DFT results

IrRhCo$_{2}$Se$_{8}$ (space group P2/m); r²SCAN; absolute value of the spin moment μ$_{S}$ at the Co site (SOC included): 1.63 μ_B; net spin moment μ$_{S}$ from a spin-orbit calculation: 3.49 μB per formula unit
Mo$_{2}$WNb$_{3}$ (space group Imma); r²SCAN; V/N: 16.7 Å³/atom
Sm-type yttrium; r²SCAN; average atomic basin volume of yttrium from Bader analysis: 32.8 Å³
Sn$_{2}$Ni$_{4}$MgY (space group R$\bar{3}$m); r²SCAN; mean Bader charge on yttrium atoms: 1.66 e; mean Bader charge on magnesium atoms: 1.59 e; mean Bader charge on nickel atoms: -0.74 e; mean Bader charge on tin atoms: -0.14 e
GdS (space group Fm-3m); r²SCAN; mean ε2 over 800–2500 nm (interband only, no Drude term): 19
Gd(SeO3)Cl (space group Pnma); r²SCAN; average atomic basin volume of gadolinium from Bader analysis: 14.9 Å³; average atomic basin volume of selenium from Bader analysis: 16.7 Å³; average atomic basin volume of chlorine from Bader analysis: 34.3 Å³; average atomic basin volume of oxygen from Bader analysis: 16.4 Å³
Pu$_{2}$BaCs$_{2}$O$_{7}$ (space group I4/mmm); r²SCAN+U; magnitude of the Ba quadrupole coupling constant: 12.7 MHz; highest nuclear quadrupole resonance frequency of barium: 6.34 MHz
thallium bismuth telluride (space group R$\bar{3}$m); r²SCAN+rVV10; Tl 6s orbital occupancy per atom: 1.9; centre of gravity of the occupied Tl 6s states with respect to the top of the valence band: -5.07 eV; Tl 6p orbital occupancy per atom: 1.2; Bi 6s orbital occupancy per atom: 2.0; centre of gravity of the occupied Bi 6s states with respect to the top of the valence band: -10.89 eV; Bi 6p orbital occupancy per atom: 2.6
CsGaSe$_{2}$O$_{8}$ (space group P$\bar{3}$); r²SCAN shifted to the HSE06 gap; photon energy at which the direct absorption coefficient reaches 1 μm⁻¹: 5.88 eV; calculated absorption onset energy minus bandgap: 0.56 eV; photon energy at which the direct absorption coefficient reaches 10 μm⁻¹: 6.44 eV; optical absorption coefficient for vertical transitions at a wavelength of 589 nm: 0.00 per μm; theoretical maximum power conversion efficiency of a 0.5 μm thick solar cell from direct absorption: 0.0 %
InCdDyCl$_{6}$ (space group P$\bar{3}$1c); r²SCAN+rVV10; mean Bader charge on dysprosium atoms: 2.13 e; mean Bader charge on cadmium atoms: 1.23 e; mean Bader charge on indium atoms: 0.85 e; mean Bader charge on chlorine atoms: -0.70 e
InAg$_{3}$Sr (space group Imma); r²SCAN; unscreened free-electron (Drude) plasma energy: 5.05 eV; smallest eigenvalue of the unscreened plasma frequency tensor: 4.86 eV; energy of the lowest-lying plasmon: 7.68 eV; plasmonic quality factor −ε$_{1}$/ε$_{2}$ at 633 nm: 1.6; solar absorptance of an opaque sample: 22 %; visible light transmittance of a 10 nm film: 42 %
Ga$_{2}$Cu$_{3}$Sr (space group P6/mmm); r²SCAN; Drude plasma energy ħΩ_p: 5.36 eV; Fermi-surface rms average of v$_{F}$: 6.26 ×10⁵ m/s; bulk resistivity × electron mean free path: 12.8 ×10⁻¹⁶ Ω m²; smallest principal plasma frequency: 4.49 eV; maximum Drude plasma frequency: 6.77 eV; ρλ product along the best axis: 9.87 ×10⁻¹⁶ Ω m²
In$_{5}$NiY$_{3}$ (space group P$\bar{6}$2m); r²SCAN; imaginary part of the dielectric constant due to interband transitions at 0.5 eV: 42; imaginary part of the dielectric constant due to interband transitions at 0.75 eV: 30; imaginary part of the dielectric constant due to interband transitions at 1 eV: 26; imaginary part of the dielectric constant due to interband transitions at 1.25 eV: 29; imaginary part of the dielectric constant due to interband transitions at 1.5 eV: 30; imaginary part of the dielectric constant due to interband transitions at 2 eV: 18
Rh$_{4}$LaSe$_{8}$ (space group R$\bar{3}$m); r²SCAN; L* (CIELAB colour): 72; redness (a*): -2; b* (CIELAB color): 1; C* (CIELAB color): 2
Cd2BiI (space group I-42d); r²SCAN+rVV10; nearest-neighbour bond length d(Cd–Bi): 2.80 Å; nearest-neighbour bond length d(Cd–I): 3.08 Å
AlNi$_{8}$As$_{2}$ (space group Immm); r²SCAN; Drude plasma energy ħΩ_p: 3.45 eV; Fermi-surface rms average of v$_{F}$: 3.33 ×10⁵ m/s; bulk resistivity × electron mean free path: 14.8 ×10⁻¹⁶ Ω m²; smallest principal plasma frequency: 2.87 eV; maximum Drude plasma frequency: 4.09 eV; ρλ product along the best axis: 10.8 ×10⁻¹⁶ Ω m²